[GFN1-xTB (tight binding)] As5BGa4 (space group I-4m2), under uniaxial strain of -1% in the [100] direction: minimum optical phonon frequency ω_min at the Γ point (imaginary modes negative) = 42.36 cm^-1
[HISS] Au2Ti3Zr3 (space group R32), lattice parameters set to Ti3Nb3Au2 values: calculated VBM–CBM gap = 0.00 eV
[PET-OMAD-S (machine-learned potential)] Cs3Mo2NaO8 (space group P-3m1): compression modulus = 25 GPa
[r²SCAN] Cl3H4NPb (space group R3), +3.38% [1-100]/[0001] shear strain: ε_s = 16.7
[TASK] GaInSTe (space group Pm): average electron effective mass = 0.31 m_e
[r²SCAN] NaTlSe2 (space group R3m): heat of formation = -0.63 eV/atom
[HSE] PdZn3 (space group I4/mmm): DOS near E_F (about ±0.2 eV) = 0.190 states/eV per atom, ⟨v_F⟩ = 11.44 10⁵ m/s
[OFR2] Y3As2Bi (space group P-3m1), +1.6% biaxial strain in the (0001) plane, other dimensions held: DOS near E_F (about ±0.2 eV) = 0.171 states/eV per atom, strain energy = 6.153 meV atom⁻¹, mean biaxial stress (tension positive) = 2.600 GPa